DFT results

SrAuBi₂ in Cmcm, 197Au nuclear gamma resonance (NGR) spectrum
functional: r2SCAN+rVV10
quadrupole splitting (Au): 1.49 mm/s
field gradient Vzz (Au): 14.0 ×10²¹ V/m²
field gradient's asymmetry (Au): 0.02

Rb₂CuAuH₆ in I4/mmm, 197Au nuclear gamma resonance (NGR) spectrum
functional: r2SCAN
quadrupole splitting (Au): 9.14 mm/s
field gradient Vzz (Au): 86.1 ×10²¹ V/m²
field gradient's asymmetry (Au): 0.00

Zr5AuZn4 in P4/mmm, 197Au Mössbauer spectrum
functional: r2SCAN
quadrupole splitting (Au): -1.82 mm/s
field gradient Vzz (Au): -17.2 ×10²¹ V/m²
field gradient's asymmetry (Au): 0.00

PdAuBi in I4mm, 197Au nuclear gamma resonance (NGR) spectrum
functional: r2SCAN
quadrupole splitting (Au): -1.00 mm/s
field gradient Vzz (Au): -9.40 ×10²¹ V/m²
field gradient's asymmetry (Au): 0.00

Mg3Au2Al in Ibam, 197Au Mössbauer spectrum
functional: r2SCAN
quadrupole splitting (Au): -1.73 mm/s
field gradient Vzz (Au): -16.0 ×10²¹ V/m²
field gradient's asymmetry (Au): 0.31

LaPtAuIn₂ in P4/nmm, 197Au nuclear gamma resonance (NGR) spectrum
functional: r2SCAN
quadrupole splitting (Au): -0.58 mm/s
field gradient Vzz (Au): -5.50 ×10²¹ V/m²
field gradient's asymmetry (Au): 0.00

CaPt₂Au₄ in I4/mmm, 197Au nuclear gamma resonance (NGR) spectrum
functional: r2SCAN
quadrupole splitting (Au): 2.86 mm/s
field gradient Vzz (Au): 24.8 ×10²¹ V/m²
field gradient's asymmetry (Au): 0.73

SrIrVO6 in C2, 193Ir Mössbauer spectrum
functional: r2SCAN
quadrupole splitting (Ir): 1.07 mm/s
field gradient Vzz (Ir): 6.54 ×10²¹ V/m²
field gradient's asymmetry (Ir): 0.60

FeCo₄Ir in P4/mmm, 193Ir nuclear gamma resonance (NGR) spectrum
functional: r2SCAN
quadrupole splitting (Ir): 0.72 mm/s
field gradient Vzz (Ir): 4.65 ×10²¹ V/m²
field gradient's asymmetry (Ir): 0.00

Ta₅Au in Cmmm, 197Au nuclear gamma resonance (NGR) spectrum
functional: r2SCAN
quadrupole splitting (Au): -0.55 mm/s
field gradient Vzz (Au): -4.70 ×10²¹ V/m²
field gradient's asymmetry (Au): 0.80

PdCu₅Au₂ in I4/mmm, 197Au nuclear gamma resonance (NGR) spectrum
functional: r2SCAN
quadrupole splitting (Au): -1.14 mm/s
field gradient Vzz (Au): -10.2 ×10²¹ V/m²
field gradient's asymmetry (Au): 0.57

Sr₂Ir₂Ga in C2/c, 193Ir nuclear gamma resonance (NGR) spectrum
functional: r2SCAN
quadrupole splitting (Ir): -3.95 mm/s
field gradient Vzz (Ir): -25.0 ×10²¹ V/m²
field gradient's asymmetry (Ir): 0.39

YPdAu in I4mm, 197Au nuclear gamma resonance (NGR) spectrum
functional: r2SCAN
quadrupole splitting (Au): -1.58 mm/s
field gradient Vzz (Au): -14.9 ×10²¹ V/m²
field gradient's asymmetry (Au): 0.00

IrCu₃Zn in P2₁/m, 193Ir nuclear gamma resonance (NGR) spectrum
functional: r2SCAN
quadrupole splitting (Ir): 0.18 mm/s
field gradient Vzz (Ir): 1.18 ×10²¹ V/m²
field gradient's asymmetry (Ir): 0.22

KAuI2 in R-3m, 197Au Mössbauer spectrum
functional: r2SCAN+rVV10
quadrupole splitting (Au): -4.05 mm/s
field gradient Vzz (Au): -38.2 ×10²¹ V/m²
field gradient's asymmetry (Au): 0.00

Y₂IrPd₃Ge₄ in P4mm, 193Ir nuclear gamma resonance (NGR) spectrum
functional: r2SCAN
quadrupole splitting (Ir): 0.30 mm/s
field gradient Vzz (Ir): 1.97 ×10²¹ V/m²
field gradient's asymmetry (Ir): 0.00

Li4AuI5 in R3m, 197Au Mössbauer spectrum
functional: r2SCAN+rVV10
quadrupole splitting (Au): 0.07 mm/s
field gradient Vzz (Au): 0.67 ×10²¹ V/m²
field gradient's asymmetry (Au): 0.00

AgAuV₂S₄ in P3̄m1, 197Au nuclear gamma resonance (NGR) spectrum
functional: r2SCAN
quadrupole splitting (Au): -4.17 mm/s
field gradient Vzz (Au): -39.3 ×10²¹ V/m²
field gradient's asymmetry (Au): 0.01

BaIrO₃ in Cmcm, 193Ir nuclear gamma resonance (NGR) spectrum
functional: r2SCAN
quadrupole splitting (Ir): 0.84 mm/s
field gradient Vzz (Ir): 5.21 ×10²¹ V/m²
field gradient's asymmetry (Ir): 0.52

AuSn in Pnma, 197Au Mössbauer spectrum
functional: r2SCAN
quadrupole splitting (Au): 1.03 mm/s
field gradient Vzz (Au): 9.51 ×10²¹ V/m²
field gradient's asymmetry (Au): 0.37

Sr₂Au₆Si in Fm3̄m, 197Au nuclear gamma resonance (NGR) spectrum
functional: r2SCAN
quadrupole splitting (Au): -1.88 mm/s
field gradient Vzz (Au): -17.7 ×10²¹ V/m²
field gradient's asymmetry (Au): 0.00

MgAg₄Au in C2/m, 197Au nuclear gamma resonance (NGR) spectrum
functional: r2SCAN
quadrupole splitting (Au): 0.74 mm/s
field gradient Vzz (Au): 6.97 ×10²¹ V/m²
field gradient's asymmetry (Au): 0.10

CuAuAl in I4mm, 197Au nuclear gamma resonance (NGR) spectrum
functional: r2SCAN
quadrupole splitting (Au): -2.44 mm/s
field gradient Vzz (Au): -23.0 ×10²¹ V/m²
field gradient's asymmetry (Au): 0.00

Fr₂AuCl₅ in I4mm, 197Au nuclear gamma resonance (NGR) spectrum
functional: r2SCAN+rVV10
quadrupole splitting (Au): -1.09 mm/s
field gradient Vzz (Au): -10.3 ×10²¹ V/m²
field gradient's asymmetry (Au): 0.00

Ti₅IrPd₄ in P4/mmm, 193Ir nuclear gamma resonance (NGR) spectrum
functional: r2SCAN
quadrupole splitting (Ir): 1.11 mm/s
field gradient Vzz (Ir): 7.19 ×10²¹ V/m²
field gradient's asymmetry (Ir): 0.00

Ba6RhPt2Au in R3, 197Au Mössbauer spectrum
functional: r2SCAN
quadrupole splitting (Au): -0.77 mm/s
field gradient Vzz (Au): -7.26 ×10²¹ V/m²
field gradient's asymmetry (Au): 0.00

Zr₂MnIr in P4/mmm, 193Ir nuclear gamma resonance (NGR) spectrum
functional: r2SCAN
quadrupole splitting (Ir): -1.24 mm/s
field gradient Vzz (Ir): -8.06 ×10²¹ V/m²
field gradient's asymmetry (Ir): 0.00

LaSc₂NiIr₂Sn₃ in Amm2, 193Ir nuclear gamma resonance (NGR) spectrum
functional: r2SCAN
quadrupole splitting (Ir): 6.09 mm/s
field gradient Vzz (Ir): 39.5 ×10²¹ V/m²
field gradient's asymmetry (Ir): 0.02

La₃IrAu in Cmcm, 193Ir nuclear gamma resonance (NGR) spectrum
functional: r2SCAN
quadrupole splitting (Ir): 1.18 mm/s
field gradient Vzz (Ir): 6.74 ×10²¹ V/m²
field gradient's asymmetry (Ir): 0.92

IrZn₄ in C2/c, 193Ir nuclear gamma resonance (NGR) spectrum
functional: r2SCAN
quadrupole splitting (Ir): 1.58 mm/s
field gradient Vzz (Ir): 9.26 ×10²¹ V/m²
field gradient's asymmetry (Ir): 0.83

Y₃AuSn₃ in C2/m, 197Au nuclear gamma resonance (NGR) spectrum
functional: r2SCAN
quadrupole splitting (Au): 0.80 mm/s
field gradient Vzz (Au): 7.34 ×10²¹ V/m²
field gradient's asymmetry (Au): 0.41

IrPt₃Ge₄ in Pm, 193Ir nuclear gamma resonance (NGR) spectrum
functional: r2SCAN
quadrupole splitting (Ir): -1.05 mm/s
field gradient Vzz (Ir): -6.09 ×10²¹ V/m²
field gradient's asymmetry (Ir): 0.86